HSE predicts that the Ta3TiVC5 (110) surface in I4mm, No. 107 (d_slab = 8.7 Å) (remark: doubtful: it includes the strain energy of another functional's geometry) has a γ_surf of 1.6 J/m^2. PET-MAD-S 1.6 (machine-learned potential) predicts that the (11-20) surface of RbK2Bi in P-6m2 (9.3 Å film) has a γ_surf of 0.3 J/m^2. GGA-PBEsol predicts that the VW8 (100) surface in I4/mmm, No. 139 (d_slab = 4.7 Å) has a γ_surf of 4.3 J/m^2. r²SCAN predicts that the GaNbO4 (010) surface in Pnc2, No. 30 (d_slab = 9.3 Å) has a γ_surf of 1.6 J/m^2. r²SCAN predicts that the AgAt (110) surface in F-43m, No. 216 (d_slab = 7.0 Å) has a γ_surf of 0.1 J/m^2. HSE gives the (10-10) surface of Zr6ZnSb2 in P-62m (13.2 Å film) (remark: doubtful: it includes the strain energy of another functional's geometry) a γ_surf of 1.8 J/m^2. r²SCAN gives the (10-11) surface of Mg6PtAg2 in P-3m1 (11.0 Å film) a γ_surf of 0.9 J/m^2. r²SCAN gives the MgAu4Zn2Al (10-10) surface in R-3m, No. 166 (d_slab = 5.2 Å) a γ_surf of 0.7 J/m^2. LDA predicts that the (110) surface of ZrNi2Sn in Fm-3m (8.8 Å film) has a γ_surf of 1.9 J/m^2. r2SCAN+SOC gives the (110) surface of W8Ru in I4/mmm (13.3 Å film) (remark: doubtful: it includes the strain energy of another functional's geometry) a γ_surf of 3.6 J/m^2. HSE predicts that the LaAu3Ge (010) surface in Cm, No. 8 (d_slab = 9.7 Å) (remark: doubtful: it includes the strain energy of another functional's geometry) has a γ_surf of 0.9 J/m^2. r²SCAN predicts that the Ca5As4P4 (010) surface in C2/m, No. 12 (d_slab = 6.0 Å) has a γ_surf of 0.7 J/m^2. SevenNet-l3i5 (machine-learned potential) predicts that the TbScGe (100) surface in I4/mmm, No. 139 (d_slab = 8.4 Å) has a γ_surf of 0.9 J/m^2. GGA-PBEsol gives the pyrite-type PtN2 (001) surface (d_slab = 4.8 Å) (remark: doubtful: the cell's symmetry or starting geometry may have kept it from a lower structure) a γ_surf of -0.1 J/m^2. GGA-PBEsol predicts that the (100) surface of HfTaC2 in P4/nmm (6.4 Å film) has a γ_surf of 3.7 J/m^2. HSE gives the (100) surface of Cs2IrClBr5 in I4mm (14.7 Å film) (remark: doubtful: it includes the strain energy of another functional's geometry) a γ_surf of 0.1 J/m^2. WC predicts that the Pd3Ag8 (100) surface in C2/m, No. 12 (d_slab = 8.6 Å) (remark: doubtful: it includes the strain energy of another functional's geometry) has a γ_surf of 1.4 J/m^2. r2SCAN+SOC predicts that the SrMg2AuGa (100) surface in I4mm, No. 107 (d_slab = 6.6 Å) has a γ_surf of 0.9 J/m^2. MACE-MPA-0 (machine-learned potential) predicts that the (001) surface of ZrPtGe in Pnma (15.3 Å film) has a γ_surf of 1.8 J/m^2. HSE predicts that the Au6Sn3Bi (010) surface in Cmc21, No. 36 (d_slab = 10.8 Å) (remark: doubtful: it includes the strain energy of another functional's geometry) has a γ_surf of 0.5 J/m^2. r²SCAN predicts that the (11-20) surface of BaMgPdAl in R3m (4.5 Å film) has a γ_surf of 0.8 J/m^2. r2SCAN+SOC predicts that the Ca2MgAu (110) surface in P4/mmm, No. 123 (d_slab = 5.1 Å) has a γ_surf of 0.6 J/m^2. MS0 gives the YAg2Al (110) surface in Fm-3m, No. 225 (d_slab = 11.9 Å) (remark: doubtful: it includes the strain energy of another functional's geometry) a γ_surf of 1.2 J/m^2. r²SCAN predicts that the (11-20) surface of Ti2GaC in R-3m (7.6 Å film) has a γ_surf of 2.6 J/m^2. r2SCAN+rVV10 gives the ScNi3Ga2 (10-10) surface in P63/mmc, No. 194 (d_slab = 10.5 Å) a γ_surf of 2.3 J/m^2. HSEsol gives the V3AsN (110) surface in Cmcm, No. 63 (d_slab = 5.9 Å) (remark: doubtful: it includes the strain energy of another functional's geometry) a γ_surf of 2.2 J/m^2. MS-B86bl predicts that the (100) surface of CaAuAl in P4/nmm (6.4 Å film) (remark: doubtful: it includes the strain energy of another functional's geometry) has a γ_surf of 1.0 J/m^2. WC predicts that the AlSiP3 (001) surface in Pnma, No. 62 (d_slab = 9.1 Å) (remark: doubtful: it includes the strain energy of another functional's geometry) has a γ_surf of 0.8 J/m^2. HSE12s predicts that the Hf2CuZn6 (0001) surface in P-3m1, No. 164 (d_slab = 11.1 Å) (remark: doubtful: it includes the strain energy of another functional's geometry) has a γ_surf of 1.1 J/m^2. EAM (force field) predicts that the Ti4Fe (100) surface in I4/m, No. 87 (d_slab = 14.1 Å) has a γ_surf of 1.8 J/m^2. r2SCAN+rVV10 gives the (110) surface of K3Sb2 in C2/c (19.3 Å film) a γ_surf of 0.3 J/m^2. HSE gives the RbAgF2 (10-10) surface in R-3m, No. 166 (d_slab = 11.8 Å) (remark: doubtful: it includes the strain energy of another functional's geometry) a γ_surf of 0.3 J/m^2.